DFT (LDA) predicts that a (11-20) slab of MoRhCo2 (space group No. 156) (4.0 Å thick film) has a work function Φ of 4.25 eV.

DFT (LDA) predicts that CaPd6Sn6 (space group No. 12) has a density of states within about 0.4 eV of the Fermi energy of 0.430 states/eV per atom.

DFT (LDA) gives a (110) slab of WIr2Ga (space group No. 123) (10.0 Å thick film) (remark: doubtful) a density of states within about 0.2 eV of the Fermi energy of 0.638 states/eV per atom.

DFT (r2SCAN) gives a (100) slab of URh2Ge2 (space group No. 129) (8.3 Å thick film) (remark: not the ground state) a work function Φ of 4.32 eV.

DFT-PBEsol predicts that a (010) slab of NiV2Se4 (space group No. 12) (6.7 Å thick film) has a surface energy per unit area of 0.72 J m-2.

hybrid DFT (HSE06) gives the neutral V_Rh defect in Hf2Ti3Rh (space group No. 166) (24-atom cell, μi = μi(pure element)) (remark: doubtful: it includes the strain energy of another functional's geometry) a formation energy of 4.39 eV.

hybrid DFT (HSE06) predicts that TiNi4Al5 (space group No. 123) has a theoretical band gap of 0.00 eV.

rVV10 predicts that Sn substituting for Bi (next to 6 Te) in GeBi4STe6 (space group P-3m1) (1 in 12) has a substitutional energy of 0.15 eV.